Computed values

[PET-OMat-S (machine-learned potential)] BiCu2GaSe4 in I-4: bulk elastic modulus = 53 GPa
[GGA-PBE] BiCCr3 in Cmcm: a-axis lattice constant = 3.073 angstrom, b-axis lattice constant = 12.28 angstrom, unit cell dimension c = 7.652 angstrom
[CHGNet 0.3.0 (machine-learned potential)] TaS2, sheet, +0.8% biaxial strain in its plane: ΔE vs. the undeformed cell = 1.200 meV/atom, mean normal membrane stress (tension positive) = 0.606 N/m
[GGA-PBEsol] Cd3ZnSe4 in Pm, +1.6% uniaxial strain along [100]: effective mass of electrons = 0.06 m_e